Calculated properties

According to r²SCAN, La2PdPt4Zn3 [P-4m2] has a calculated band gap of 0.00 eV.

According to r²SCAN+rVV10, rhombohedral SmBr₂F [R3m] (remark: 4f levels left out) has a calculated band gap of 4.12 eV.

According to HSE06, rhombohedral intermetallic Hf₂Ni₃Sn₂ [R3m] has a calculated band gap of 0.00 eV.

At the HSE06 level, rhombohedral sodium thallium mercury chloride (Na₃Tl₃HgCl₈) [R3̄m] shows a calculated band gap of 3.56 eV.

According to HSE06, Pm2MnCl8 [C2/m] (remark: 4f levels left out) has a calculated band gap of 4.26 eV.

According to HSE06, NaCaAlSi2O7 [P21] has a calculated band gap of 6.49 eV.

According to HSE06, monoclinic potassium chromium sulfide (K₂CrS₃) [C2/c] has a calculated band gap of 1.17 eV.

According to HSE06, monoclinic ordered Cs₀.₄Rb₀.₆Cl [C2/m] has a calculated band gap of 5.93 eV.

According to HSE06, tetragonal lithium protactinium sulfide (Li₄PaS₅) [I4/m] has a calculated band gap of 0.00 eV.

According to HSE06, tetragonal indium(III) arsenate [I4₁/a] has a calculated band gap of 3.42 eV.

At the r²SCAN level, orthorhombic intermetallic Sr₂Mg₅Ag₄ [Immm] shows a calculated band gap of 0.00 eV.

According to HSE06, monoclinic Na₆ICl₅ [C2/m] has a calculated band gap of 5.55 eV.